Q: What does r²SCAN+rVV10 give for rock-salt Al₀.₇₅Sc₀.₂₅N co-doped with 4.17 at.% Mg and 4.17 at.% Si (cation basis) (stress-free, one quasi-random Al32Sc12Si2Mg2N48 cell) (remark: not checked against measurements)?
A: The a-axis lattice parameter is 4.173 angstrom.

Task: estimate the r²SCAN+rVV10 result for SiH2Cl2 adsorbed on amorphous Ta2O5 with 4.7 OH per nm² (coverage 0.79 per nm², reacted: split into SiH2Cl (on O) and Cl (on Ta), 1 Si-Cl bond opened) (remark: not checked against measurements; one small patch, and a learned potential made the glass; the surface is metastable, as it has a lower form; other products may be lower).
Answer: ΔE_ads, reactive, from the gas phase (exothermic < 0) -1.83 eV

Q: What does r²SCAN+rVV10 give for the etch step (*Ge)(*GeH)GeCl2 + HCl(g) → (*Ge)GeCl3 + *GeH2 (HCl breaking the Ge-Ge chain bond; once the site has reacted with 1 HCl) on Ge(110):H (1 H per top Ge) (1.36 nm² cell) (remark: this method missed its lab check on barriers; a higher saddle may lie on the way; other bonds change too; the saddle covers only a later part of the step)?
A: The E(TS) − E(adsorbed reactants) is 1.54 eV and the ΔE‡ measured from the separated reactants is 1.24 eV.

Task: estimate the HSE06-D3(BJ)//r²SCAN+rVV10 result for the reaction Zn* + 2 F* + 2 Hacnac(g) → Zn vacancy + Zn(acnac)2(g) + 2 HF(g) (acnac = 4-iminopent-2-en-2-olate) at a top Zn atom (originally bonded to 5 F) on (110) ZnF₂ (1.65 nm² cell) (remark: r2SCAN+rVV10 missed its lab check on which materials etch).
Answer: ΔE_overall per atom removed 2.63 eV

Task: estimate the LDA result for Ca/Zr co-substituted AlN in the layered hexagonal phase, kept flat, with cation-site fractions of 8.33% and 8.33%, respectively (clamped to the wurtzite phase's (0001) plane at -3% biaxial strain, one quasi-random Al40Ca4Zr4N48 cell) (remark: not checked against measurements).
Answer: a-axis lattice parameter 3.093 angstrom and lattice constant c 4.740 angstrom

Task: estimate the harmonic transition-state theory on r²SCAN+rVV10//rev-vdW-DF2 result for the reaction MoO2I2* → MoOI2* + O* on Mo(110) precovered with 14.3 Zn per nm² (1.12 nm² cell) (remark: the same calculation in rev-vdW-DF2 missed its lab check on clean surfaces' barriers; an adsorbed state may be short-lived; it may split as it lands; DFT didn't follow the whole path; may be too fast, as any rise to the separated fragments isn't counted).
Answer: log10 of the forward rate constant in s⁻¹ at 200 °C -0.3, log10 of the forward rate constant in s⁻¹ at 300 °C 1.9 and log10 of the forward rate constant in s⁻¹ at 400 °C 3.5

Task: estimate the PBEsol on r²SCAN+rVV10 geometries result for a freestanding anatase (I41/amd) TiO₂ (101) slab with 6 cation layers (2×1 cell, bare, doped with 2 La for Ti and 1 O vacancy per 39 Å² cell, dopants in the second cation layer) (remark: not checked against measurements).
Answer: solution energy (taking up hexagonal La2O3 and giving off rutile TiO2) 0.490 eV per La and dopant-induced shift in the vacuum-level step ΔE_vac (dopant side minus far side) -0.30 eV

Q: What does LAK on r²SCAN geometries give for a Zn atom (bonded to 4 O; 3.60 Å from the defect) at an O vacancy (charge +2; the missing O was bonded to 1 Ga and 3 Zn; nearest metals Zn at 2.2 Å, Ga at 2.2 Å, Zn at 2.2 Å, Zn at 2.6 Å and Ga at 3.2 Å) in amorphous mixed oxide of indium, gallium and zinc in the atomic proportions 2:1:3 (remark: such values missed their lab check; a learned potential made the glass; includes a lasting rearrangement of the glass)?
A: The ⁶⁷Zn NQCC (C_Q) is 17.3 MHz.

Task: estimate the r2SCAN result for MgZnO2 (Pmc21) with Ga on 6.25% of the Mg sites (1.3×10²¹ cm⁻³) (ordered alloy, periodic array of neutral dopants, at the undoped r2SCAN lattice, no spin-orbit coupling) (remark: the same calculation in HSE06 missed its lab check).
Answer: band-filling shift of the absorption edge for as many electrons in the rigid bands of the dopant-free host 1.109 eV, optical effective mass of the undoped host in the rigid-band approximation at the same electron concentration 0.506 m_e and unscreened plasma energy Ep for an equal density of conduction electrons in the frozen band structure of the undoped crystal 1.90 eV

Q: What does HSE06-D3(BJ)//r²SCAN+rVV10 give for the etch step (*N)2SiF2 + HF(g) + H2O(g) → (*N)SiF3 + *NH + H2O(g) (HF breaking the Si-N back bond, with H2O as the proton's relay; once the site has reacted with 1 HF) on amorphous Si3N4 with 4.3 NH2 and 4.3 NH per nm² (at the Si that starts bonded to F at 1.59, F at 1.61, N at 1.73 and N at 1.75 Å, whose 1.73 Å bond breaks, 1.16 nm² cell) (remark: r2SCAN+rVV10 missed its lab check on barriers; a proton is already shared or passed in the adsorbed state; its edge-sharing tetrahedra may be unusually reactive; one patch of a glass that a learned potential made; one site of one small amorphous model; the surface is metastable, as it has a lower form)?
A: The E(TS) − E(adsorbed reactants) is 1.58 eV.

Q: What does DD-PBE0 on HSE06 geometries give for molybdenum replacing gallium (MoGa) in wurtzite gallium(III) nitride (charge +1, spin 1, about C3v symmetry, nucleus: N with 1 Mo at 1.97 Å and 3 Ga at 1.98 to 1.99 Å, 1.97 Å from the atom with the most spin, mean of 3 alike)?
A: The isotropic part of the nitrogen-14 hyperfine tensor is -2.54 MHz, the ¹⁴N anisotropic hyperfine constant b (A∥ = a + 2b) is -0.82 MHz, the ¹⁴N nuclear quadrupole coupling constant is -0.49 MHz and the atomic spin population (Voronoi partitioning) is 0.057 electrons.

Task: estimate the B3LYP-D4/C-PCM result for the second intermediate in the aqueous cleavage of the Si-H bond of SiF3-H by NH2O⁻ (3 further explicit waters, etchant at 1 mol/L, associative path; at this point: adduct).
Answer: internuclear distance of the scissile Si–H bond to the leaving group 1.503 angstrom

Q: What does r²SCAN+rVV10 with HSE06 band edges give for an interstitial silver atom (Agᵢ) in t-tellurium (with the pure elements as reservoirs) (remark: an unsure finite-size correction; a lower state may be missing; not checked against measurements)?
A: The formation energy for EF in the middle of the band gap is 0.78 eV and the stable charge state q at midgap EF is 1 e.

Task: estimate the PBE0-D3(BJ)//ωB97X-D3(BJ) result for gaseous Co(CO)(NO)(NMe3) (name: carbonyl(nitrosyl)(trimethylamine)cobalt) (remark: not checked against measurements).
Answer: vertical IE 6.64 eV, adiabatic ionization energy 6.42 eV, EA_ad 0.42 eV and first VDE of the corresponding monoanion 0.80 eV

Task: estimate the PBEsol result for the band of the Si-H stretch of SiH bonded to three Si (the higher in wavenumber of 2 such; one mode per cell) at the reacting site after the step Si-H* + Hf(MeCp)2Me(OMe) → Si-Hf(MeCp)2(OMe)* + CH4 on hydrogen-terminated silicon (100)-(2×1) with one hydrogen atom at each end of every dimer (1.2 nm² cell) (remark: not checked against measurements; the product may have lower forms; rough, from few k-points).
Answer: in-plane infrared intensity Ix + Iy per cell 12 km/mol

Task: estimate the LAK on r²SCAN geometries result for hexagonal InN (P63mc) with O substituting for 6.25% of the N atoms (2.0×10²¹ cm⁻³) (periodic array of neutral dopants, at the undoped r2SCAN lattice, no spin-orbit coupling) (remark: not checked against measurements).
Answer: height of the Fermi level above the conduction band bottom for rigid-band doping of the pure crystal to the same free-electron density 2.016 eV and DOS(EF) of the pristine host under equivalent rigid-band electron doping 2.9e+21 per eV per cm³